r²SCAN gives hexagonal NbSi2 a density of 5.67 g/cm3, an atomisation energy per atom of 5.79 eV per atom and a total density of states (TDOS) at E_F of 0.34 per eV per atom. Experimentally, it has a density of 5.7 g/cm³ (X-ray). r2SCAN+U+rVV10 gives MnSbF8 (Cmmm, No. 65) a density of 4.47 g/cm3 and a decomposition energy ΔE_d (compound minus competing phases) of 22 meV/atom.